DFT results

PBEsol predicts that the (11-20) O3-sodium cobalt oxide surface (8.7 Å thin film) has a mean nearest-neighbour distance of 1.981 Å, a geometric slab thickness excluding atomic radii of 7.906 Å and a minimum interatomic distance of 1.828 Å. PBEsol gives the (010) ordered Sn0.5Si0.5O2 surface (space group Pc, No. 7) (16.0 Å thin film) a mean nearest-neighbour distance of 1.684 Å, a geometric slab thickness excluding atomic radii of 13.99 Å and a minimum interatomic distance of 1.607 Å. PBEsol gives the (010) GeSi2N4 surface (space group P21/m, No. 11) (7.4 Å thin film) a mean nearest-neighbour distance of 1.716 Å, a geometric slab thickness excluding atomic radii of 6.550 Å and a minimum interatomic distance of 1.615 Å. PBEsol predicts that the (110) Th3B2C3 surface (space group P2/m, No. 10) (10.4 Å thin film) has a mean nearest-neighbour distance of 2.012 Å, a geometric slab thickness excluding atomic radii of 8.409 Å and a minimum interatomic distance of 1.453 Å. PBEsol gives the (11-20) AlGaIn2N4 surface (space group R3m, No. 160) (8.3 Å thin film) a mean nearest-neighbour distance of 1.957 Å, a geometric slab thickness excluding atomic radii of 7.277 Å and a minimum interatomic distance of 1.790 Å. PBEsol predicts that the (010) NiCoGeSi surface (space group Pmn21, No. 31) (5.3 Å thin film) has a mean nearest-neighbour distance of 2.322 Å, a geometric slab thickness excluding atomic radii of 4.565 Å and a minimum interatomic distance of 2.288 Å. PBE predicts that the (11-20) ordered In0.6Al0.4P surface (space group R3m, No. 160) (8.2 Å thin film) has a mean nearest-neighbour distance of 2.451 Å, a geometric slab thickness excluding atomic radii of 6.927 Å and a minimum interatomic distance of 2.327 Å. r²SCAN gives the (111) face-centered cubic aluminum surface (13.8 Å thin film) a mean nearest-neighbour distance of 2.824 Å, a geometric slab thickness excluding atomic radii of 11.60 Å and a minimum interatomic distance of 2.824 Å.